According to r2SCAN meta-GGA, Mg2ZnP2 [P3m1] has an enthalpy of formation of -0.64 eV per atom.
According to HSE06 hybrid DFT, CaSn2O3 [Pnma] has a B (HSE06) of 40 GPa, a shear modulus (HSE06) of 24 GPa and an E (HSE06) of 61 GPa.
According to the study of adsorption in HSE06+D4 (starting from r²SCAN's structures), a (100) slab of nickel sulfide (Ni5S8) [#216] has a HSE06-D4 Ead of H of -0.39 eV, an E_ads of CO (HSE06+D4) of -0.59 eV and a HSE06+D4 adsorption energy difference ΔE_H* − ΔE_CO* of 0.20 eV.
According to the study of a defect (r²SCAN, against HSE06's band edges), Si in an interstitial position in cadmium zinc oxide (Cd5ZnO6) [#12] has a defect formation enthalpy at mid-gap EF under the growth conditions most favourable to the defect of -1.82 eV and a midgap interstitial formation energy E_form relative to the elemental phase of -6.28 eV.